{"formula": "cubic Fe₇Co₂₄Pd", "sg": "Pm3̄m, No. 221", "xc": "r2SCAN meta-GGA", "density [g cm⁻³]": 8.86, "decomposition energy ΔEd (compound minus competing phases) [meV per atom]": 106, "cohesive energy Ec [eV atom⁻¹]": 4.69, "density of states at the Fermi energy [per eV per atom]": 0.68}
{"formula": "trigonal LaF₃ (lanthanum fluoride)", "sg": "P3̄c1, No. 165", "case": "non-spin-polarized", "xc": "r2SCAN meta-GGA", "density [g cm⁻³]": 5.94, "cohesive energy Ec [eV atom⁻¹]": 6.15, "expt.": "LaF3 (P-3c1): density = 5.94 g/cm³ (given as specific gravity), cohesive energy = 6.13 eV per atom (heats of formation)"}
{"formula": "monoclinic Zr₇GeMo₁₆O₆₄", "sg": "C2/m, No. 12", "xc": "rev-vdW-DF2", "density [g cm⁻³]": 3.88, "decomposition energy ΔEd (compound minus competing phases) [meV per atom]": 24}
{"formula": "tetragonal FePb₂", "sg": "I4/mcm, No. 140", "xc": "r2SCAN meta-GGA", "density [g cm⁻³]": 11.33, "decomposition energy ΔEd (compound minus competing phases) [meV per atom]": 288, "cohesive energy Ec [eV atom⁻¹]": 3.14, "density of states at the Fermi energy [per eV per atom]": 0.56}
{"formula": "CrMn2AlB4", "sg": "Pmmm", "xc": "r2SCAN meta-GGA", "density [g cm⁻³]": 5.36, "decomposition energy ΔEd (compound minus competing phases) [meV per atom]": -11, "cohesive energy Ec [eV atom⁻¹]": 5.18, "density of states at the Fermi energy [per eV per atom]": 0.32}
{"formula": "hexagonal Cs₂Pt (cesium platinide)", "sg": "P6₃/mmc, No. 194", "xc": "r2SCAN meta-GGA", "density [g cm⁻³]": 6.71, "cohesive energy Ec [eV atom⁻¹]": 2.43}
{"formula": "PbCu7In8Te16", "sg": "I-4", "xc": "HSEsol", "density [g cm⁻³]": 6.07, "decomposition energy ΔEd (compound minus competing phases) [meV per atom]": 68}
{"formula": "BaPdBi", "sg": "P-6m2", "xc": "r2SCAN meta-GGA", "density [g cm⁻³]": 7.89, "decomposition energy ΔEd (compound minus competing phases) [meV per atom]": -21, "cohesive energy Ec [eV atom⁻¹]": 3.66, "density of states at the Fermi energy [per eV per atom]": 0.68}
{"formula": "monoclinic Ba₂Mg₃F₁₀", "sg": "C2/m, No. 12", "xc": "r2SCAN meta-GGA", "density [g cm⁻³]": 4.51, "decomposition energy ΔEd (compound minus competing phases) [meV per atom]": -3, "cohesive energy Ec [eV atom⁻¹]": 5.19}
{"formula": "orthorhombic ThNiSi₂", "sg": "Cmcm, No. 63", "xc": "r2SCAN meta-GGA", "density [g cm⁻³]": 8.32, "decomposition energy ΔEd (compound minus competing phases) [meV per atom]": -46, "cohesive energy Ec [eV atom⁻¹]": 5.85, "density of states at the Fermi energy [per eV per atom]": 0.38}
{"formula": "monoclinic Pb₈Zr₅Ti₃O₂₄", "sg": "Pm, No. 6", "xc": "r2SCAN meta-GGA", "density [g cm⁻³]": 7.85, "decomposition energy ΔEd (compound minus competing phases) [meV per atom]": 35, "cohesive energy Ec [eV atom⁻¹]": 5.96}
{"formula": "orthorhombic ordered Mg₀.₇₅Zn₀.₂₅Te", "sg": "Pmn2₁, No. 31", "xc": "r2SCAN meta-GGA", "density [g cm⁻³]": 4.14, "decomposition energy ΔEd (compound minus competing phases) [meV per atom]": 12, "cohesive energy Ec [eV atom⁻¹]": 2.89}
{"formula": "rhombohedral Zn₃Al₂S₆", "sg": "R3, No. 146", "xc": "r2SCAN meta-GGA", "density [g cm⁻³]": 3.22, "decomposition energy ΔEd (compound minus competing phases) [meV per atom]": 25, "cohesive energy Ec [eV atom⁻¹]": 3.76}
{"formula": "monoclinic BaSrNi", "sg": "C2/m, No. 12", "xc": "r2SCAN meta-GGA", "density [g cm⁻³]": 3.82, "decomposition energy ΔEd (compound minus competing phases) [meV per atom]": 30, "cohesive energy Ec [eV atom⁻¹]": 2.83, "density of states at the Fermi energy [per eV per atom]": 0.68}
{"formula": "trigonal HfFe₃", "sg": "P3m1, No. 156", "xc": "r2SCAN meta-GGA", "density [g cm⁻³]": 10.30, "decomposition energy ΔEd (compound minus competing phases) [meV per atom]": 21, "cohesive energy Ec [eV atom⁻¹]": 5.26, "density of states at the Fermi energy [per eV per atom]": 0.46}
{"formula": "Ag2BeSiS4", "sg": "I-4", "xc": "r2SCAN+rVV10", "density [g cm⁻³]": 4.19, "decomposition energy ΔEd (compound minus competing phases) [meV per atom]": -4, "cohesive energy Ec [eV atom⁻¹]": 4.08}
{"formula": "orthorhombic MgCd₂Se₃", "sg": "Imm2, No. 44", "xc": "r2SCAN meta-GGA", "density [g cm⁻³]": 4.81, "cohesive energy Ec [eV atom⁻¹]": 2.90}
{"formula": "monoclinic Mo₄N₃", "sg": "C2/m, No. 12", "xc": "r2SCAN meta-GGA", "density [g cm⁻³]": 9.31, "decomposition energy ΔEd (compound minus competing phases) [meV per atom]": 65, "cohesive energy Ec [eV atom⁻¹]": 5.67, "density of states at the Fermi energy [per eV per atom]": 0.34}
{"formula": "monoclinic NaCu₄Sb₂", "sg": "C2/m, No. 12", "case": "non-spin-polarized", "xc": "r2SCAN meta-GGA", "density [g cm⁻³]": 6.56, "cohesive energy Ec [eV atom⁻¹]": 3.23, "density of states at the Fermi energy [per eV per atom]": 0.263}
{"formula": "monoclinic HfTeO₅", "sg": "C2/c, No. 15", "xc": "r2SCAN+rVV10", "density [g cm⁻³]": 7.38, "decomposition energy ΔEd (compound minus competing phases) [meV per atom]": -11, "cohesive energy Ec [eV atom⁻¹]": 5.60}
{"formula": "monoclinic Zr₄C₂O", "sg": "C2/m, No. 12", "xc": "r2SCAN meta-GGA", "density [g cm⁻³]": 6.62, "decomposition energy ΔEd (compound minus competing phases) [meV per atom]": -14, "cohesive energy Ec [eV atom⁻¹]": 7.33, "density of states at the Fermi energy [per eV per atom]": 0.28}
{"formula": "ZrTi6Sn4", "sg": "R-3m", "xc": "r2SCAN+rVV10", "density [g cm⁻³]": 6.67, "decomposition energy ΔEd (compound minus competing phases) [meV per atom]": -8, "cohesive energy Ec [eV atom⁻¹]": 4.96, "density of states at the Fermi energy [per eV per atom]": 0.58}
{"formula": "hexagonal BaHg₃Bi₂", "sg": "P6/mmm, No. 191", "xc": "r2SCAN+rVV10", "density [g cm⁻³]": 10.42, "decomposition energy ΔEd (compound minus competing phases) [meV per atom]": 203, "cohesive energy Ec [eV atom⁻¹]": 1.78, "density of states at the Fermi energy [per eV per atom]": 0.52}
{"formula": "orthorhombic CoNi₂B", "sg": "Pnma, No. 62", "xc": "r2SCAN meta-GGA", "density [g cm⁻³]": 8.40, "decomposition energy ΔEd (compound minus competing phases) [meV per atom]": 55, "cohesive energy Ec [eV atom⁻¹]": 5.22, "density of states at the Fermi energy [per eV per atom]": 0.64}